DFT results

a-HfO2 (6.7 OH/nm²), reaction O-H* + SiMe3(NHSiMe3) → O-SiMe3* + SiMe3(NH2) (SiMe3(NHSiMe3) = hexamethyldisilazane), supercell area of 1.19 nm² | rev-vdW-DF2//r2SCAN+rVV10 (remark: r2SCAN+rVV10 missed its lab check on barriers; a lower path may exist; one patch of a glass that a learned potential made) | activation barrier relative to the adsorbed state 0.93 eV | saddle-point energy relative to the isolated reactants 0.00 eV